DFT results

Within HSEsol, the (010) facet of Ag3BrI2 [Imm2, #44] (d_slab = 13.5 Å) is found to have an EA of 4.03 eV.

An ultrathin sheet of InSbSe [Cm, #8] (1 layer thick) was studied in HSE06+D3, where its calculated band gap Eg equals 2.04 eV.

Within r2SCAN, the Li(Pd) defect in Pd4CaGe2 [P4_2/mnm, #136] (substituted fraction x = 1/16) is found to have a mean density of states in a window of roughly ±0.4 eV centred on EF of 0.434 states/eV per atom.

Within SevenNet-0+D3(BJ) (machine-learned potential), the Ag(Pt) defect in PtCs3H5 [P4/mbm, #127] (substituted fraction x = 1/4) is found to have a substitutional energy of 2.18 eV.

The Si(As) defect (site 4 of 4) in Ga7NP2As4 [P1, #1] (substituted fraction x = 1/8) was studied in r2SCAN, where its calculated width of the largest electronic gap close to EF equals 0.316 eV and its calculated ε(lowest unoccupied) − ε(highest occupied) equals 0.000 eV.

Within PBEsol, the Au(Zn) defect (5-fold site) in ordered BaMg0.5Zn1.5Ga2 [C222, #21] (substituted fraction x = 1/9) is found to have a mean density of states in a window of roughly ±0.4 eV centred on EF of 0.531 states/eV per atom.

Within r2SCAN, NiCo4Fe3B4 [Cm, #8] is found to have a mean density of states in a window of roughly ±0.4 eV centred on EF of 0.540 states/eV per atom, an electron spin polarization in an energy window around EF of -54.83 % and a maximum local spin moment of 2.679 μ_B.

The (110) facet of ZnCoY2 [Fm-3m, #225] (d_slab = 9.6 Å) was studied in r2SCAN, where its surface energy per unit area equals 1.18 J/m^2.